{"compound": "Pd3Ag", "space_group": "Cmmm", "system": "Cd substituting for Pd (next to 4 Ag and 8 Pd), 1 in 27", "method": "PBEsol", "substitution energy [eV]": -1.0}
{"compound": "In2Ga3PAs4", "space_group": "Cm", "system": "tin replacing indium (next to 3 As and 1 P), 1 in 6", "method": "AM05", "remark": "doubtful: it includes the strain energy of another functional's geometry", "substitution energy [eV]": 0.9}
{"compound": "Ge6Si3C", "space_group": "Cm", "system": "Sn substituting for Ge (site 3 of 6), 1 in 18", "method": "r2SCAN+SOC", "remark": "doubtful: it includes the strain energy of another functional's geometry", "substitution energy [eV]": 0.7}
{"compound": "CsHS", "space_group": "I4/m", "system": "antimony replacing sulfur, 1 in 8", "method": "PBEsol", "substitution energy [eV]": 3.0}
{"compound": "FeIr4Co3", "space_group": "C2/m", "system": "nickel replacing iridium, 1 in 16", "method": "PBEsol", "remark": "doubtful: it relaxed to a cell whose proportions differ from the given one's by over 8%", "substitution energy [eV]": 0.1}
{"compound": "Sn3AsTe2", "space_group": "P-1", "system": "Cl substituting for Te, 1 in 12", "method": "PBEsol", "substitution energy [eV]": -0.8}
{"compound": "purple plague (AuAl2)", "system": "cadmium replacing gold, 1 in 8", "method": "SOGGA11", "substitution energy [eV]": 2.4}
{"compound": "TiAu4", "space_group": "C2/m", "system": "Co substituting for Ti, 1 in 6", "method": "MACE-MPA-0 (machine-learned potential)", "substitution energy [eV]": 2.3}
{"compound": "AuInBi", "space_group": "C2/m", "system": "tin replacing bismuth, 1 in 8", "method": "PBEsol", "substitution energy [eV]": 0.0}
{"compound": "Ir4InSe8", "space_group": "I-4m2", "system": "rhodium replacing iridium, 1 in 8", "method": "r²SCAN", "substitution energy [eV]": -0.4}
{"compound": "Sn3GeO8", "space_group": "Pmmm", "system": "F substituting for O (site 4 of 4), 1 in 16", "method": "SevenNet-0+D3(BJ) (machine-learned potential)", "substitution energy [eV]": 0.4}
{"compound": "V2MoIr", "space_group": "Fm-3m", "system": "W substituting for V, 1 in 16", "method": "PET-OMat-S (machine-learned potential)", "substitution energy [eV]": 1.0}
{"compound": "LiNbO3-type MgTiO3", "system": "iridium replacing magnesium, 1 in 8", "method": "HSE06", "substitution energy [eV]": 7.1}
{"compound": "CuPS3", "space_group": "P42/mnm", "system": "Si substituting for P, 1 in 8", "method": "PET-OMat-S (machine-learned potential)", "substitution energy [eV]": -1.1}
{"compound": "γ-Ti3O5", "system": "phosphorus replacing oxygen (site 1 of 3), 1 in 20", "method": "SevenNet-l3i5 (machine-learned potential)", "substitution energy [eV]": 5.3}
{"compound": "4H-SiC", "system": "tungsten replacing silicon (site 1 of 2), 1 in 16", "method": "HSE06", "substitution energy [eV]": 4.9}
{"compound": "delta-AuSn", "space_group": "P63/mmc", "system": "sodium replacing tin, 1 in 16", "method": "HSE06", "remark": "doubtful", "substitution energy [eV]": -0.3}
{"compound": "Pd3In7", "space_group": "Im-3m", "system": "platinum replacing palladium, 1 in 12", "method": "r²SCAN", "substitution energy [eV]": -0.2}
{"compound": "ZrPt2S3Se3", "space_group": "P3m1", "system": "chlorine replacing selenium (site 2 of 3), 1 in 12", "method": "r2SCAN+D3(BJ)", "substitution energy [eV]": 0.6}
{"compound": "Zr2Pd9Al", "space_group": "P4/mmm", "system": "scandium replacing zirconium, 1 in 4", "method": "PET-OMAD-S (machine-learned potential)", "substitution energy [eV]": -0.1}
{"compound": "SrPdPt2O6", "space_group": "Cmmm", "system": "nickel replacing palladium, 1 in 4", "method": "HSE06", "remark": "doubtful: it includes the strain energy of another functional's geometry", "substitution energy [eV]": -0.7}
{"compound": "V3Sn", "space_group": "P4/mmm", "system": "Pb substituting for Sn, 1 in 8", "method": "OFR2", "remark": "doubtful: it includes the strain energy of another functional's geometry", "substitution energy [eV]": 1.1}
{"compound": "Be2Sn2P3As", "space_group": "C2", "system": "silicon replacing tin, 1 in 12", "method": "PET-OMAD-S (machine-learned potential)", "substitution energy [eV]": -0.3}
{"compound": "Mg3HfIn4", "space_group": "C2/m", "system": "Cd substituting for Mg (next to 4 Hf and 8 In), 1 in 12", "method": "PBEsol", "substitution energy [eV]": 0.2}
{"compound": "Zr2Pt2AlBi", "space_group": "Fdd2", "system": "gold replacing platinum, 1 in 8", "method": "PBEsol", "substitution energy [eV]": 1.9}
{"compound": "HfCu2Si2", "space_group": "I4/mmm", "system": "lead replacing silicon, 1 in 10", "method": "r2SCAN-L", "remark": "doubtful: it includes the strain energy of another functional's geometry", "substitution energy [eV]": 2.7}
{"compound": "Ti5Se4", "space_group": "I4/m", "system": "chromium replacing titanium (7-fold site), 1 in 15", "method": "PBEsol", "substitution energy [eV]": 1.6}
{"compound": "Zr2TiSn2Se10", "space_group": "P3m1", "system": "aluminum replacing tin (site 1 of 2), 1 in 6", "method": "r2SCAN+D3(BJ)", "substitution energy [eV]": -0.5}
{"compound": "M-YNbO4", "system": "arsenic replacing niobium, 1 in 4", "method": "TPSS", "remark": "doubtful: it includes the strain energy of another functional's geometry", "substitution energy [eV]": 4.4}
{"compound": "1T-TiSe2", "space_group": "P-3m1", "system": "Ge substituting for Ti, 1 in 9", "method": "LDA", "remark": "doubtful: it includes the strain energy of another functional's geometry", "substitution energy [eV]": 3.5}
{"compound": "davemaoite (CaSiO3)", "space_group": "Pm-3m", "system": "vanadium replacing silicon, 1 in 8", "method": "r²SCAN", "substitution energy [eV]": 0.9}
{"compound": "MnAl6", "space_group": "Cmcm", "system": "Mo substituting for Mn, 1 in 4", "method": "HSE06", "remark": "doubtful: it includes the strain energy of another functional's geometry", "substitution energy [eV]": -1.5}